Simulation summary

crystal & symmetry & system & method & result \\
\hline
phi-AgIn2 & I4/mcm & (211) surface & r2SCAN meta-GGA & work function 3.97 eV \\
Ni3Sn2Sb & Cmcm, #63 & - & r2SCAN meta-GGA & volume 17.0 Å³ per atom \\
LiCaSnN & I4mm & neutral N vacancy & r²SCAN+rVV10 & change of the net moment by a vacancy 0.00 μB \\
beta-V4As3 & - & - & r2SCAN meta-GGA & formation energy -0.63 eV per atom \\